Computed values

the 180° domain wall on (010) in polar orthorhombic (Pca21) ZrO2, with the tetragonal pattern reversed and the polar layers in register, which is locally Pbca, strained across the polar axis by 0% along a and +1.5% along b; PBEsol (remark: not checked against measurements); wall energy: -3 mJ/m²; barrier for the whole wall to move one step (with oxygen crossing the cation plane): 201.7 mJ/m²; change in polarization across the wall (with oxygen crossing the cation plane): 134.2 μC/cm²
(101)-oriented head-to-tail 90° domain wall in the Pca21 phase of Hf₀.₅Zr₀.₅O₂, a twin that exchanges a and c, by the operation (c,b,a), cations ordered in planes that alternate along b; r²SCAN (remark: not checked against measurements); wall energy: 367.3 mJ/m²; barrier for the whole wall to move one step (with oxygen staying in its cation tetrahedron): 138.4 mJ/m²; change in polarization across the wall (with oxygen staying in its cation tetrahedron): 72.2 μC/cm²